First-principles data

At the r²SCAN level, In3Al2Sb5 (space group Imm2) shows a theoretical bandgap of 0.69 eV. At the PBEsol level, CoRu (space group Cm) (-3% uniaxial strain along [001]) shows an a of 11.11 angstrom, a length of lattice vector b of 2.580 angstrom, a c of 4.966 angstrom, a ρ_calc of 11.48 g/cm³, a mean nearest-neighbour (NN) spacing of 2.451 angstrom and a shortest bond length from Co to its first coordination sphere of 2.429 angstrom.